DFT results

PBEsol predicts that LaSc4 in I4/mmm, tetragonal has a lattice constant a of 3.305 Å, a lattice constant c of 23.50 Å, a density of 4.125 g/cm³, a mean distance to the nearest neighbour of 3.233 Å, a shortest distance from Sc to its first shell of neighbours of 3.213 Å and a longest distance from Sc to its first shell of neighbours of 3.466 Å.
HSE06+D3(BJ) predicts that TaWSe3S in Pm, monoclinic ((001) in-plane biaxial strain of +1.5%, no out-of-plane cell relaxation) (remark: doubtful: the cells may differ in a second way, such as a distortion that only some of them made, so their differences needn't come from the stated change) has a density of states within about 0.2 eV of the Fermi level of 0.349 states/eV per atom and an energy relative to the unstrained cell of 6.212 meV/atom.
r²SCAN gives NiCuPb2 in P-3m1 (on the lattice of NiCuSb2) a lowest optical phonon at the zone centre (negative if imaginary) of 101.4 cm⁻¹.
MS-B86bl predicts that Mn3ZnC in Pm-3m, cubic ((110) in-plane biaxial strain of +2.4%) has a calculated band gap of 0.00 eV.
GFN1-xTB (tight binding) gives AlB7N8 in P3m1, trigonal a volume of 6.5 Å³/atom.
rev-vdW-DF2 predicts that LaZrN2 in R-3m, rhombohedral has an energy of formation of -1.78 eV/atom.
HSE06 gives Be5STe4 in Imm2, orthorhombic (remark: doubtful: it includes the strain energy of another functional's geometry) an energy of formation of -0.58 eV/atom.
PET-OMAD-S (machine-learned potential) predicts that AgSb3S6 in C2/m, monoclinic has an energy of formation of -0.17 eV/atom.
PET-OMAD-S (machine-learned potential) predicts that K2MgZnAs2 in P-4m2 has a volume of 24.8 Å³/atom.
r²SCAN gives Sr5Se2S2Te in Cm an energy of formation of -2.32 eV/atom.
LDA gives In3Al2Sb5 in Imm2, orthorhombic (remark: doubtful: it includes the strain energy of another functional's geometry) an energy of formation of -0.13 eV/atom.
AM05 gives Ba3Ti2O7 in I4/mmm, tetragonal (remark: doubtful: it includes the strain energy of another functional's geometry) an energy of formation of -3.05 eV/atom.